La₄ZnSe₂S (P2/m) / r²SCAN+rVV10 / magnitude of the S quadrupole coupling constant 1.53 MHz / highest S NQR frequency 0.840 MHz
Ti4NiInN2 (P-6m2) / r2SCAN meta-GGA / magnitude of the In quadrupole coupling constant 382 MHz / highest In NQR frequency 63.7 MHz / V_zz(N) 0.01 ×10²¹ V/m²
β-LiIO₃ / r2SCAN meta-GGA / magnitude of the I quadrupole coupling constant 909 MHz / highest I NQR frequency 273 MHz
CuIn₂Se₃S (P1) / r²SCAN+rVV10 / magnitude of the S quadrupole coupling constant 14.0 MHz / highest S NQR frequency 7.15 MHz